Calculated properties

We ran ωB97M-V without VV10//ωB97X-D3(BJ) on gaseous YCl2(NEtMe) (name: dichloro(ethylmethylamido)yttrium) and found that its dipole moment is 3.47 D.
When gaseous MoCl5 is calculated with PBE0-D3(BJ), the dipole moment is 0.82 D, the highest occupied molecular orbital eigenvalue, ε_HOMO is -7.73 eV, the calculated frontier orbital energy gap is 2.44 eV, the ZPVE is 17.7 kJ/mol, the S⦵(298 K) is 401 J/(mol K) and the harmonic vibrational frequency of the most intense IR band is 396 cm⁻¹.
We ran scalar-relativistic r2SCAN on a pair of neutral S and Sn atoms in vacuum (lowest electronic state found, positive if the Sn end is positive) and found that its μ at 2 Å separation is 2.15 D.
When gaseous CdCl2 is calculated with PBE0-D3(BJ), the dipole moment is 0.00 D, the highest occupied molecular orbital eigenvalue, ε_HOMO is -8.92 eV, the calculated frontier orbital energy gap is 6.73 eV, the ZPVE is 5.6 kJ/mol, the S⦵(298 K) is 282 J/(mol K) and the harmonic vibrational frequency of the most intense IR band is 426 cm⁻¹.
We ran ωB97M-V without VV10//ωB97X-D3(BJ) on gaseous PH2Br (name: bromophosphine) and found that its dipole moment is 1.42 D and its static isotropic electronic polarizability α_iso is 7.50 Å3.
We ran rev-vdW-DF2 on gaseous Ga2(C4H11N2)2(Me)4 (C4H11N2 has SMILES CC(C)(C)N[NH-]) (from the crystal with space group Pca21, 4 formula units per primitive cell, an ordered model of a disordered crystal) and found that its dipole moment is 0.13 D, its average Ga–C bond length is 1.976 Å and its average Ga–N bond length is 2.046 Å.
When gaseous GeMe3(SiH3) (name: trimethyl(silyl)germane) is calculated with ωB97M-V without VV10//ωB97X-D3(BJ), the dipole moment is 0.96 D.
We ran scalar-relativistic r2SCAN on an isolated pair of neutral Ni and Rh atoms (lowest electronic state found, positive if the Rh end is positive) and found that its μ at 0.3 Å separation is 1.34 D, its μ at 0.35 Å separation is 2.29 D, its μ at 0.4 Å separation is 2.70 D, its μ at 0.45 Å separation is 2.95 D, its μ at 0.5 Å separation is 5.45 D and its μ at 0.6 Å separation is 0.72 D.
We ran scalar-relativistic r2SCAN on a pair of neutral P and Fe atoms in vacuum (lowest electronic state found, positive if the Fe end is positive) and found that its μ at 0.5 Å separation is 0.26 D, its μ at 0.6 Å separation is 3.64 D, its μ at 0.7 Å separation is 2.77 D, its μ at 0.8 Å separation is 2.98 D, its μ at 0.9 Å separation is 3.10 D and its μ at 1 Å separation is 2.18 D.
When gaseous SiCl3NHC(CH3)3 is calculated with ωB97X-D3(BJ), the dipole moment is 3.02 D.
We ran scalar-relativistic r2SCAN on a pair of neutral Xe and Cs atoms in vacuum (lowest electronic state found, positive if the Cs end is positive) and found that its μ at 2.4 Å separation is 0.57 D, its μ at 2.6 Å separation is 0.00 D, its μ at 2.8 Å separation is -0.67 D, its μ at 3 Å separation is -1.24 D, its μ at 3.25 Å separation is -1.69 D and its μ at 3.5 Å separation is -1.88 D.
When gaseous W4Cl16S4 (from the crystal with space group P21/c, 2 formula units per primitive cell) is calculated with rev-vdW-DF2, the dipole moment is 0.00 D, the lowest harmonic frequency ω_min is 4 cm⁻¹, the average W–S bond length is 2.100 Å and the average W–Cl bond length is 2.485 Å.
We ran ωB97M-V without VV10//ωB97X-D3(BJ) on gaseous HfCp2(OMe)2 (name: bis(cyclopentadienyl)dimethoxohafnium) and found that its dipole moment is 0.90 D.
We ran ωB97X-D3(BJ) on gaseous Mo(OC6H5)(CO)2(NO) and found that its dipole moment is 3.15 D.
When gaseous AlMe (name: methylaluminium) is calculated with ωB97M-V without VV10//ωB97X-D3(BJ), the dipole moment is 0.41 D.
When gaseous Sc(HCOO)Br2 is calculated with ωB97X-D3(BJ), the dipole moment is 3.30 D.